| Crystal | Symmetry | System | Method | Result |
|---|---|---|---|---|
| MgHg₂S₃ (magnesium mercury sulfide) | Imm2 | Cr at the Mg position (Cr_Mg) | r2SCAN+rVV10 with HSE06 band edges | zero-phonon transition energy for electron capture by the q = +2 defect 0.99 eV; Franck-Condon shift d_FC for capture of an electron by a center of charge +2 0.50 eV; mean energy of the phonons coupled to electron capture by a center of charge +2 31 meV; lower-bound estimate of the Huang–Rhys parameter S for electron trapping in charge state +2 16.2; classical barrier for nonradiative electron capture in the +2 charge state 0.12 eV; E_em (radiative e⁻ capture, initial charge +2) 0.49 eV |
| ordered Sr₀.₈Ca₀.₂O (110) | I4/m | SrO-terminated, with SrO beneath, from the bulk band edges | HSE06 | electron affinity (EA) -0.31 eV |